Computed values

We ran HSE06+SOC on MgS<sub>1−x</sub>Te<sub>x</sub> (x = 0.625)/Hg<sub>x</sub>Cd<sub>1−x</sub>Se (x = 0.375), (001) orientation, at the in-plane lattice constant of GaSb and found that its conduction band discontinuity ΔE<sub>c</sub> (positive if higher in Hg<sub>0.375</sub>Cd<sub>0.625</sub>Se) is -1.98 eV, its valence band discontinuity ΔE<sub>v</sub> (positive if higher in MgS<sub>0.375</sub>Te<sub>0.625</sub>) is -0.0888 eV, its calculated band gap of MgS<sub>0.375</sub>Te<sub>0.625</sub> is 2.77 eV and its calculated band gap of Hg<sub>0.375</sub>Cd<sub>0.625</sub>Se is 0.705 eV.